DFT results

Calculations on an added Al atom (bonded to 5 O at 1.81 to 1.87 Å; 1.9 Å into the orthorhombic Hf0.5Zr0.5O2 from the interface) at an O vacancy with 2 Al in place of Zr and Hf beside it (charge 0; 1.2 Å into the orthorhombic Hf0.5Zr0.5O2 from the interface) in a stack of orthorhombic Hf0.5Zr0.5O2(100) on amorphous SiO2 with r2SCAN ΔSCF on HSE06 geometries (remark: atoms' shifts narrowly missed their lab check; one small model of the interface; the alloy is an ordered stand-in) yield a core-level Al 2p binding energy (from the valence band maximum of orthorhombic Hf0.5Zr0.5O2, calibrated to one measured line) of 72.52 eV.